* hydroxylated monoclinic ZrO2(-111), with 4.5 bridging OH per nm², surface Zr atom (bonded to 6 O, and to Cl of the adsorbate; 1.5 Å below the adsorbate-free surface's top heavy atom; one of 2 alike) beside reacted PCl3 (split into ClP (on O) and 2 × Cl (on Zr)), coverage 0.75 per nm²: r2SCAN ΔSCF on r2SCAN+rVV10 geometries (remark: its lab check passed, but had no case like this; other products may be lower; less sure for a transition metal in a compound) core-level Zr 3d5/2 binding-energy shift (relative to the substrate's own line) 0.16 eV, initial-state part of the Zr 3d5/2 shift (relative to the substrate's own line) 0.13 eV, final-state (screening) part of the Zr 3d5/2 shift (relative to the substrate's own line) 0.03 eV